DFT results

Within PBEsol+SOC, iridium silicide (Ir2Si) (#62) is found to have a TCR at room temperature of 0.36 % per K, a 77 K resistivity of 11 μΩ-cm, an electrical resistivity ρ at room temperature of a 8 nm wire oriented along the most favourable of the three axes of 71 μΩ-cm, a current-weighted electron mean free path at room temperature of 3.3 nm, a Drude relaxation time at room temperature of 10 fs and an electronic contribution to the thermal conductivity at room temperature (Wiedemann–Franz law) of 11 W/m·K.